First-principles data

At the r²SCAN-L level, Au at the Al position (next to 10 Al and 2 Mo) in MoAl5 (C2/c) (1 of 30 replaced) shows a density of states within about 0.4 eV of the Fermi level of 0.212 states/eV per atom. According to r²SCAN-L, NbSn2Se6 (C2/m) (remark: doubtful: it includes the strain energy of another functional's geometry) has an energy of formation of -0.53 eV per atom. At the AM05 level, BaSrMgS2Br2 (Cmcm) (remark: doubtful: it includes the strain energy of another functional's geometry) shows an energy of mixing from Ba2MgS2Br2 and Sr2MgS2Br2 in the I4/mmm structure of 3.848 meV/atom. According to r²SCAN, KLi2F3 (I4/mmm) has an energy of formation of -3.08 eV per atom.